Simulation summary

At the r2SCAN+rVV10 level, a surface Al atom (bonded to 3 O, and to N of the adsorbate; 0.1 Å above the adsorbate-free surface's top heavy atom) beside intact adsorbed NF3 on Al₂O₃(0001) (α phase, clean surface) (adsorption density 0.73 nm⁻²) (remark: at best metastable, as a reacted form is lower) shows an Al-O bond distance of 1.70 Å and a d(Al–N_ads) of 2.15 Å.
At the r2SCAN+rVV10 level, an Al atom (in AlClHO; bonded to O and Cl, and to 2 O of the surface) of the adsorbed product of the step O-AlMeCl* + H2O → O-AlCl(OH)* + CH4 (earlier: AlMe2Cl monomer binds at O-H and loses Me as CH4) on amorphous InGaZnO₄ with 6.9 OH groups/nm² (adsorption density 0.86 nm⁻²) (remark: one small patch, and a learned potential made the glass; the surface is metastable, as it has a lower form; the product may have lower forms) shows an Al-O bond distance of 1.79 Å, an Al-Cl bond distance of 2.12 Å, a length of the shortest bond from aluminum to surface oxygen of 1.72 Å, a d_max(Al–O) to the surface of 1.82 Å and a z − z(top heavy atom of the adsorbate-free surface) of 0.9 Å.